Relaxed structures from a DFT study of an Al vacancy near the interface of pseudomorphic Al0.5Ga0.5N on GaN(0001)

They can include metastable forms and reference structures, such as a clean host or a free molecule. Learned potentials proposed many of the starting structures, and made any amorphous part.

A periodic cell (Al79Ga240N320, charge +3), relaxed in HSE06:
639
Lattice="12.7344 11.0283 0 -12.7344 11.0283 0 0 0 25.6158" pbc="T T T"
N 6.372 7.352 0.645
N 0.009 1.841 0.727
N -4.772 4.593 0.679
N -1.581 4.596 0.725
N 1.599 4.595 0.681
N 4.786 4.605 0.707
N 0.012 7.349 0.679
N 3.205 7.348 0.701
N -6.364 7.35 0.68
N -3.173 7.351 0.724
N -11.135 10.112 0.727
N -7.956 10.108 0.683
N -4.767 10.108 0.727
N -1.585 10.104 0.681
N 1.604 10.106 0.724
N 4.783 10.105 0.675
N 7.964 10.11 0.725
N 11.146 10.109 0.685
N -9.545 12.867 0.685
N -6.36 12.866 0.732
N -3.18 12.862 0.688
N 0.008 12.864 0.728
N 3.188 12.862 0.68
N 6.374 12.866 0.723
N 9.554 12.865 0.68
N -4.771 15.625 0.678
N -1.584 15.622 0.733
N 1.594 15.621 0.683
N 4.782 15.624 0.724
N -3.18 18.38 0.723
N 0.002 18.38 0.686
N 3.19 18.381 0.726
Ga -3.184 3.676 1.339
Ga 3.187 3.674 1.341
Ga -4.775 6.43 1.337
Ga 1.598 6.43 1.338
Ga -6.367 9.184 1.34
Ga 0.001 9.185 1.342
Ga 6.369 9.184 1.34
Ga -7.959 11.94 1.347
Ga -1.589 11.94 1.344
Ga 4.776 11.948 1.341
Ga 11.143 11.947 1.342
Ga -3.181 14.698 1.346
Ga 3.184 14.703 1.339
Ga -4.775 17.459 1.34
Ga 1.593 17.458 1.342
Ga 0.002 20.216 1.344
Ga 0.01 3.679 1.357
Ga -1.579 6.435 1.353
Ga 4.793 6.437 1.352
Ga -9.541 9.191 1.355
Ga -3.173 9.19 1.353
Ga 3.196 9.189 1.351
Ga 9.565 9.193 1.358
Ga -11.133 11.95 1.357
Ga -4.764 11.945 1.36
Ga 1.603 11.949 1.355
Ga 7.969 11.956 1.356
Ga -6.356 14.706 1.353
Ga 0.013 14.705 1.358
Ga 6.377 14.71 1.351
Ga -1.579 17.463 1.358
Ga 4.786 17.464 1.352
N -3.181 3.675 3.294
N 0.008 3.679 3.306
N 3.189 3.678 3.295
N -4.773 6.432 3.294
N -1.584 6.435 3.303
N 1.599 6.434 3.293
N 4.784 6.435 3.299
N -9.547 9.192 3.305
N -6.366 9.189 3.296
N -3.178 9.191 3.304
N 0.003 9.188 3.297
N 3.191 9.187 3.299
N 6.368 9.185 3.292
N 9.554 9.191 3.305
N -11.137 11.95 3.307
N -7.958 11.947 3.301
N -4.772 11.949 3.309
N -1.591 11.945 3.298
N 1.597 11.946 3.304
N 4.777 11.943 3.295
N 7.964 11.947 3.304
N 11.144 11.947 3.297
N -6.364 14.708 3.302
N -3.185 14.704 3.3
N 0.004 14.704 3.307
N 3.184 14.702 3.295
N 6.372 14.704 3.302
N -4.778 17.462 3.293
N -1.59 17.463 3.306
N 1.592 17.46 3.298
N 4.78 17.462 3.303
N 0.001 20.218 3.298
Ga 0.002 1.838 3.936
Ga -4.772 4.596 3.935
Ga -1.59 4.595 3.934
Ga 1.598 4.597 3.94
Ga 4.779 4.596 3.94
Ga -6.364 7.352 3.936
Ga -3.182 7.351 3.933
Ga 0.006 7.352 3.938
Ga 3.189 7.351 3.939
Ga 6.372 7.353 3.945
Ga -11.14 10.109 3.937
Ga -7.956 10.108 3.939
Ga -4.774 10.107 3.936
Ga -1.588 10.109 3.938
Ga 1.595 10.108 3.935
Ga 4.78 10.109 3.939
Ga 7.96 10.109 3.936
Ga 11.147 10.111 3.939
Ga -9.547 12.868 3.941
Ga -6.365 12.866 3.938
Ga -3.18 12.866 3.941
Ga 0.002 12.865 3.937
Ga 3.187 12.867 3.937
Ga 6.369 12.867 3.934
Ga 9.555 12.868 3.938
Ga -4.773 15.624 3.942
Ga -1.59 15.622 3.937
Ga 1.596 15.624 3.939
Ga 4.777 15.623 3.933
Ga -3.183 18.379 3.938
Ga 0.004 18.381 3.94
Ga 3.185 18.379 3.935
N -0.001 1.838 5.893
N -4.775 4.595 5.89
N -1.592 4.595 5.89
N 1.595 4.597 5.898
N 4.776 4.598 5.898
N -6.367 7.353 5.892
N -3.183 7.352 5.89
N 0.004 7.351 5.894
N 3.187 7.351 5.896
N 6.366 7.352 5.9
N -11.144 10.11 5.893
N -7.959 10.11 5.894
N -4.776 10.11 5.893
N -1.591 10.11 5.893
N 1.594 10.108 5.893
N 4.776 10.107 5.896
N 7.956 10.108 5.893
N 11.142 10.109 5.894
N -9.55 12.87 5.897
N -6.368 12.87 5.896
N -3.184 12.868 5.896
N -0.001 12.866 5.893
N 3.184 12.867 5.892
N 6.367 12.866 5.889
N 9.551 12.866 5.892
N -4.777 15.626 5.899
N -1.593 15.624 5.894
N 1.591 15.624 5.894
N 4.775 15.623 5.889
N -3.187 18.379 5.895
N -0.002 18.381 5.895
N 3.182 18.381 5.891
Ga -3.185 3.677 6.524
Ga -0.002 3.676 6.524
Ga 3.185 3.677 6.532
Ga -4.776 6.433 6.523
Ga -1.593 6.433 6.523
Ga 1.593 6.435 6.531
Ga 4.775 6.433 6.536
Ga -9.552 9.189 6.526
Ga -6.368 9.19 6.525
Ga -3.185 9.19 6.524
Ga 0 9.191 6.524
Ga 3.183 9.189 6.53
Ga 6.368 9.19 6.532
Ga 9.55 9.191 6.527
Ga -11.144 11.947 6.526
Ga -7.959 11.947 6.526
Ga -4.776 11.947 6.526
Ga -1.592 11.948 6.526
Ga 1.592 11.949 6.524
Ga 4.775 11.95 6.523
Ga 7.958 11.948 6.524
Ga 11.142 11.947 6.526
Ga -6.369 14.705 6.534
Ga -3.183 14.705 6.528
Ga -0.001 14.705 6.527
Ga 3.184 14.706 6.524
Ga 6.366 14.706 6.523
Ga -4.776 17.463 6.535
Ga -1.592 17.461 6.528
Ga 1.591 17.462 6.527
Ga 4.774 17.462 6.524
Ga -0.001 20.219 6.527
N -3.187 3.677 8.481
N -0.004 3.676 8.485
N 3.185 3.679 8.496
N -4.779 6.434 8.48
N -1.596 6.433 8.483
N 1.592 6.436 8.494
N 4.772 6.434 8.505
N -9.555 9.19 8.486
N -6.371 9.191 8.482
N -3.187 9.191 8.484
N -0.004 9.192 8.481
N 3.18 9.187 8.495
N 6.365 9.187 8.495
N 9.548 9.191 8.486
N -11.147 11.947 8.487
N -7.962 11.947 8.485
N -4.779 11.949 8.488
N -1.596 11.949 8.484
N 1.588 11.95 8.484
N 4.772 11.95 8.48
N 7.955 11.948 8.483
N 11.139 11.947 8.483
N -6.374 14.707 8.5
N -3.187 14.706 8.487
N -0.006 14.707 8.487
N 3.179 14.707 8.481
N 6.363 14.706 8.482
N -4.783 17.465 8.498
N -1.597 17.462 8.488
N 1.587 17.463 8.484
N 4.771 17.462 8.483
N -0.005 20.218 8.485
Ga -0.006 1.836 9.115
Ga -4.779 4.597 9.11
Ga -1.599 4.595 9.112
Ga 1.585 4.594 9.11
Ga 4.771 4.598 9.133
Ga -6.371 7.352 9.111
Ga -3.191 7.352 9.112
Ga -0.007 7.356 9.108
Ga 3.181 7.352 9.129
Ga 6.363 7.354 9.131
Ga -11.148 10.106 9.116
Ga -7.962 10.107 9.112
Ga -4.781 10.107 9.114
Ga -1.597 10.112 9.111
Ga 1.583 10.114 9.111
Ga 4.773 10.117 9.11
Ga 7.959 10.112 9.116
Ga 11.14 10.11 9.116
Ga -9.554 12.862 9.111
Ga -6.372 12.862 9.116
Ga -3.186 12.868 9.115
Ga -0.006 12.869 9.114
Ga 3.181 12.871 9.11
Ga 6.363 12.869 9.113
Ga 9.548 12.868 9.111
Ga -4.775 15.624 9.117
Ga -1.596 15.625 9.12
Ga 1.589 15.626 9.114
Ga 4.771 15.624 9.114
Ga -3.185 18.383 9.118
Ga -0.003 18.381 9.117
Ga 3.178 18.379 9.116
N -0.01 1.834 11.078
N -4.78 4.598 11.069
N -1.601 4.595 11.075
N 1.584 4.594 11.074
N 4.768 4.602 11.123
N 3.181 7.349 11.117
N -6.373 7.353 11.07
N -3.194 7.352 11.074
N -0.009 7.357 11.069
N 6.356 7.352 11.115
N -11.153 10.105 11.079
N -7.964 10.108 11.073
N -4.785 10.107 11.077
N -1.598 10.113 11.071
N 1.578 10.114 11.074
N 4.771 10.12 11.069
N 7.956 10.112 11.078
N 11.137 10.109 11.077
N -9.556 12.862 11.074
N -6.376 12.862 11.082
N -3.189 12.871 11.077
N -0.011 12.87 11.078
N 3.178 12.873 11.069
N 6.36 12.869 11.074
N 9.548 12.869 11.07
N -4.776 15.625 11.08
N -1.603 15.627 11.086
N 1.586 15.628 11.073
N 4.767 15.624 11.075
N -3.192 18.382 11.083
N -0.008 18.381 11.078
N 3.173 18.378 11.078
Ga -3.195 3.676 11.707
Ga -0.014 3.672 11.696
Ga 3.161 3.662 11.697
Ga -4.787 6.432 11.707
Ga -1.604 6.434 11.694
Ga 1.565 6.427 11.694
Ga 4.771 6.438 11.732
Ga -9.557 9.188 11.699
Ga -6.376 9.186 11.708
Ga -3.189 9.19 11.696
Ga -0.013 9.194 11.705
Ga 3.176 9.214 11.684
Ga 6.362 9.212 11.703
Ga 9.547 9.192 11.709
Ga -11.152 11.941 11.698
Ga -7.968 11.939 11.708
Ga -4.776 11.943 11.698
Ga -1.6 11.948 11.709
Ga 11.131 11.944 11.711
Ga 1.586 11.959 11.695
Ga 4.767 11.96 11.707
Ga 7.956 11.956 11.698
Ga -6.356 14.695 11.695
Ga -3.188 14.703 11.718
Ga -0.004 14.71 11.7
Ga 3.175 14.709 11.709
Ga 6.362 14.709 11.698
Ga -4.77 17.458 11.71
Ga -1.597 17.466 11.71
Ga 1.581 17.462 11.714
Ga 4.769 17.463 11.698
Ga -0.011 20.216 11.715
N 3.198 9.237 13.645
N 3.13 3.641 13.678
N -3.222 3.662 13.678
N 0.019 3.69 13.656
N -4.816 6.417 13.678
N -1.577 6.45 13.654
N 1.529 6.411 13.673
N -9.53 9.207 13.658
N -6.405 9.171 13.68
N -3.159 9.207 13.655
N -0.039 9.177 13.679
N 6.334 9.202 13.669
N 9.571 9.202 13.671
N -7.996 11.926 13.684
N -1.63 11.933 13.682
N 4.737 11.943 13.675
N 11.102 11.927 13.683
N -11.126 11.957 13.658
N -4.747 11.959 13.659
N 1.611 11.979 13.654
N 7.983 11.976 13.654
N -6.325 14.707 13.665
N -3.225 14.691 13.698
N 0.019 14.73 13.66
N 3.143 14.696 13.679
N 6.389 14.727 13.655
N -4.801 17.443 13.687
N 1.548 17.448 13.686
N -1.578 17.484 13.676
N 4.795 17.482 13.656
N -0.043 20.199 13.687
N 4.794 6.454 13.834
Ga 4.769 4.5 14.212
Al 1.568 4.587 14.248
Al -0.035 7.358 14.249
Ga 3.087 7.411 14.205
Al 6.432 7.414 14.223
Ga -0.012 1.833 14.268
Al -4.786 4.597 14.255
Ga -1.604 4.596 14.266
Al -6.379 7.349 14.256
Ga -3.198 7.353 14.265
Ga -11.152 10.1 14.27
Al -7.969 10.098 14.255
Ga -4.78 10.101 14.267
Al -1.606 10.113 14.253
Ga 1.571 10.137 14.263
Al 4.769 10.132 14.254
Ga 7.964 10.135 14.281
Al 11.132 10.108 14.265
Al -9.569 12.84 14.253
Ga -6.364 12.84 14.267
Al -3.19 12.864 14.257
Ga -0.009 12.879 14.267
Al 3.175 12.879 14.255
Ga 6.363 12.877 14.272
Al 9.542 12.872 14.257
Al -4.776 15.629 14.274
Ga -1.595 15.629 14.277
Al 1.582 15.628 14.259
Ga 4.77 15.629 14.27
Ga -3.186 18.385 14.299
Al -0.012 18.381 14.268
Ga 3.176 18.38 14.271
Al 4.765 6.446 16.112
N 6.343 7.377 16.141
N 4.723 10.105 16.14
N 0.021 1.854 16.231
N -4.813 4.58 16.155
N -1.566 4.614 16.229
N 1.555 4.577 16.156
N 4.796 4.597 16.231
N -6.409 7.333 16.155
N -0.043 7.337 16.153
N -3.164 7.368 16.228
N 3.179 7.386 16.218
N -11.126 10.119 16.233
N -8 10.085 16.157
N -4.753 10.12 16.23
N -1.633 10.093 16.154
N 1.606 10.137 16.228
N 7.988 10.14 16.228
N 11.096 10.086 16.167
N -9.591 12.841 16.157
N -6.345 12.876 16.235
N -3.226 12.85 16.16
N 0.016 12.892 16.23
N 3.14 12.861 16.153
N 6.388 12.89 16.233
N 9.516 12.856 16.154
N -4.826 15.626 16.197
N -1.578 15.645 16.244
N 1.546 15.611 16.158
N 4.796 15.644 16.231
N -0.061 18.36 16.171
N 3.198 18.395 16.233
N -3.209 18.384 16.293
Ga -3.201 3.676 16.794
Al -0.011 3.673 16.787
Ga 3.154 3.657 16.766
Ga -4.795 6.428 16.794
Al -1.604 6.434 16.782
Ga 1.559 6.426 16.762
Al -9.558 9.186 16.792
Ga -6.382 9.178 16.794
Al -3.185 9.188 16.788
Ga -0.02 9.194 16.785
Al 3.184 9.224 16.762
Al 9.534 9.204 16.806
Al -11.156 11.938 16.785
Ga -7.976 11.925 16.787
Al -4.77 11.936 16.784
Ga -1.603 11.943 16.791
Ga 11.12 11.943 16.794
Al 1.588 11.97 16.781
Ga 4.756 11.959 16.799
Al 7.96 11.964 16.798
Al -6.363 14.69 16.776
Ga -3.191 14.696 16.792
Al -0.002 14.715 16.794
Ga 3.166 14.712 16.795
Al 6.365 14.714 16.792
Ga -4.86 17.475 16.831
Al -1.612 17.464 16.811
Ga 1.568 17.459 16.797
Al 4.77 17.466 16.792
Ga -0.024 20.212 16.802
Ga 6.343 9.233 16.863
N 3.143 3.639 18.743
N 0.042 3.7 18.687
N 1.552 6.413 18.741
N -1.568 6.45 18.68
N -9.528 9.206 18.689
N -3.145 9.202 18.686
N 3.208 9.25 18.671
N 9.569 9.217 18.709
N 6.326 9.372 18.728
N -4.727 11.943 18.685
N -11.127 11.952 18.683
N 1.613 11.996 18.682
N 8.013 12.018 18.691
N -6.319 14.67 18.686
N 0.022 14.735 18.693
N 6.397 14.739 18.689
N -1.605 17.482 18.713
N 4.8 17.487 18.689
N -3.208 3.676 18.756
N -4.812 6.418 18.756
N -6.401 9.169 18.757
N -0.028 9.172 18.755
N -7.999 11.915 18.757
N -1.618 11.922 18.754
N 11.11 11.936 18.759
N 4.71 11.982 18.761
N -3.209 14.67 18.76
N 3.138 14.712 18.757
N 1.54 17.45 18.759
N -0.049 20.199 18.765
N -4.939 17.422 18.937
Ga 0 1.839 19.327
Al -4.783 4.597 19.324
Ga -1.587 4.601 19.326
Al 1.574 4.581 19.334
Al -6.38 7.344 19.327
Ga -3.19 7.351 19.327
Al -0.062 7.357 19.32
Ga -11.147 10.095 19.33
Al -7.972 10.079 19.328
Ga -4.763 10.083 19.33
Al -1.603 10.102 19.325
Ga 7.93 10.146 19.29
Al 11.133 10.12 19.333
Ga 1.56 10.182 19.323
Al 4.802 10.153 19.297
Al -9.587 12.794 19.326
Ga -6.339 12.765 19.336
Al -3.174 12.833 19.329
Ga -0.004 12.887 19.33
Al 3.164 12.901 19.322
Ga 6.374 12.884 19.31
Al 9.553 12.887 19.323
Ga -1.581 15.628 19.344
Al 1.578 15.633 19.329
Ga 4.779 15.636 19.326
Al -0.016 18.381 19.332
Ga 3.182 18.38 19.328
Ga 4.797 4.208 19.427
Ga 2.877 7.572 19.404
Al -4.76 15.486 19.38
Ga -3.155 18.444 19.39
N 6.559 6.645 19.54
N 6.49 6.841 20.782
N -4.803 4.579 21.219
N 1.568 4.569 21.217
N -6.399 7.329 21.22
N -0.016 7.328 21.21
N 3.247 7.368 21.242
N -7.992 10.079 21.22
N -1.615 10.076 21.217
N 4.733 10.112 21.212
N 11.114 10.097 21.227
N -9.585 12.829 21.213
N -3.205 12.814 21.22
N 3.134 12.863 21.218
N 9.542 12.87 21.22
N -4.771 15.519 21.246
N 1.555 15.608 21.223
N -0.024 18.362 21.224
N 0.041 1.857 21.288
N 4.803 4.544 21.278
N -1.547 4.62 21.287
N -3.144 7.365 21.287
N -11.111 10.121 21.29
N -4.738 10.112 21.289
N 1.636 10.123 21.281
N 8.025 10.16 21.285
N -6.331 12.855 21.288
N 0.032 12.88 21.291
N 6.404 12.89 21.287
N -1.554 15.634 21.302
N 4.807 15.643 21.289
N -3.107 18.409 21.322
N 3.217 18.396 21.29
Al 4.752 6.358 21.776
Ga 3.132 3.62 21.894
Ga -3.185 3.69 21.864
Al -0.002 3.672 21.866
Ga -4.783 6.428 21.863
Al -1.585 6.435 21.866
Ga 1.557 6.399 21.881
Al -9.544 9.185 21.866
Ga -6.374 9.173 21.866
Al -3.171 9.183 21.866
Ga -0.005 9.184 21.866
Al 3.201 9.225 21.88
Al 9.581 9.213 21.886
Ga 6.376 9.543 21.923
Al -11.143 11.934 21.869
Ga -7.97 11.914 21.873
Al -4.754 11.921 21.874
Ga -1.586 11.921 21.87
Ga 11.143 11.95 21.868
Al 1.597 11.958 21.869
Ga 4.748 12.015 21.861
Al 7.998 12.011 21.859
Al -6.323 14.648 21.904
Ga -3.139 14.638 21.89
Al 0.02 14.702 21.872
Ga 3.172 14.719 21.866
Al 6.377 14.722 21.86
Ga -4.616 17.357 21.872
Al -1.538 17.455 21.884
Ga 1.593 17.458 21.868
Al 4.784 17.465 21.864
Ga -0.004 20.212 21.869
N 4.851 6.458 23.65
N -3.207 3.663 23.819
N 0.047 3.699 23.755
N 3.161 3.656 23.824
N -4.801 6.415 23.818
N 1.581 6.413 23.812
N -1.541 6.455 23.755
N -9.511 9.209 23.758
N -6.395 9.169 23.82
N -3.139 9.207 23.757
N -0.022 9.167 23.815
N 3.23 9.205 23.75
N 6.344 9.172 23.782
N 9.597 9.214 23.768
N -7.988 11.924 23.822
N -1.617 11.92 23.822
N 4.748 11.928 23.813
N 11.118 11.931 23.822
N -11.099 11.969 23.758
N -4.732 11.962 23.761
N 1.635 11.962 23.757
N 8.003 11.973 23.752
N -6.322 14.713 23.767
N -3.203 14.673 23.832
N 0.044 14.72 23.762
N 3.155 14.685 23.82
N 6.409 14.727 23.754
N -4.799 17.436 23.783
N 1.564 17.441 23.822
N -1.546 17.476 23.769
N 4.816 17.482 23.757
N -0.027 20.198 23.823
Ga 0.015 1.842 24.398
Al -4.773 4.597 24.4
Ga -1.578 4.601 24.396
Al 1.592 4.588 24.412
Ga 4.796 4.594 24.384
Al -6.365 7.348 24.401
Al 6.382 7.345 24.373
Ga -3.171 7.353 24.393
Al 0.004 7.352 24.405
Ga 3.212 7.353 24.377
Ga -11.128 10.109 24.397
Al -7.958 10.098 24.405
Ga -4.763 10.102 24.397
Al -1.59 10.101 24.405
Ga 1.597 10.114 24.399
Al 4.761 10.12 24.412
Ga 8.003 10.132 24.412
Al 11.157 10.114 24.409
Ga -6.354 12.847 24.409
Al -3.177 12.85 24.414
Al -9.548 12.852 24.413
Ga 0.012 12.866 24.399
Al 3.182 12.87 24.404
Ga 6.381 12.881 24.395
Al 9.56 12.874 24.404
Al -4.764 15.604 24.409
Ga -1.57 15.62 24.408
Al 1.596 15.622 24.405
Ga 4.787 15.63 24.393
Ga -3.154 18.389 24.402
Al 0.01 18.379 24.41
Ga 3.197 18.382 24.395
